HSE06 hybrid DFT gives Sc4Au3In (R-3m) (at 4.5 GPa) (remark: without LO-TO splitting) a highest phonon wavenumber at q = 0 (without LO–TO splitting) of 238 cm^-1.
DFT-LDA gives PbCsSb (R3m) (remark: without LO-TO splitting) a highest phonon wavenumber at q = 0 (without LO–TO splitting) of 146 cm^-1.
HSE06 hybrid DFT predicts that Ga4PAsSb2 (Pmm2) (remark: without LO-TO splitting) has a highest phonon wavenumber at q = 0 (without LO–TO splitting) of 332 cm^-1.
WC predicts that HgMgLiAs (F-43m) (remark: without LO-TO splitting) has a highest phonon wavenumber at q = 0 (without LO–TO splitting) of 258 cm^-1.
r2SCAN meta-GGA gives PtPdCr6N2 (Fm-3m) (strained +2.25% in shear between [001] and [110]) (remark: doubtful: the cells may be in different spin or electronic states, so their differences needn't come from the stated change; without LO-TO splitting) a highest phonon wavenumber at q = 0 (without LO–TO splitting) of 706 cm^-1.
optB88-vdW predicts that PtSeTe (P-3m1) (-2.25% uniaxial strain along [1-100]) (remark: without LO-TO splitting) has a highest phonon wavenumber at q = 0 (without LO–TO splitting) of 202 cm^-1.
DFT (PBEsol) gives AgAu2Mg3 (P4/mmm) (remark: without LO-TO splitting) a highest phonon wavenumber at q = 0 (without LO–TO splitting) of 267 cm^-1.
rVV10 gives PtTiS2Se2 (P-3m1) (remark: without LO-TO splitting) a highest phonon wavenumber at q = 0 (without LO–TO splitting) of 318 cm^-1.
PET-OMat-S (machine-learned potential) predicts that RbCdCl3 (rubidium cadmium chloride) (P6_3/mmc) (+1.5% biaxial strain parallel to (10-10), zero out-of-plane strain) (remark: without LO-TO splitting) has a highest phonon wavenumber at q = 0 (without LO–TO splitting) of 237 cm^-1.
MACE-MPA-0 (machine-learned potential) predicts that Al5Zn (P-1) (remark: doubtful; without LO-TO splitting) has a highest phonon wavenumber at q = 0 (without LO–TO splitting) of 262 cm^-1.
r²SCAN+rVV10 gives PtCoSe4 (P2/m) (under uniaxial strain of +3% in the [010] direction, other dimensions fixed) (remark: without LO-TO splitting) a highest phonon wavenumber at q = 0 (without LO–TO splitting) of 277 cm^-1.
r2SCAN meta-GGA predicts that YGaF6 (Fm-3m) (remark: without LO-TO splitting) has a highest phonon wavenumber at q = 0 (without LO–TO splitting) of 654 cm^-1.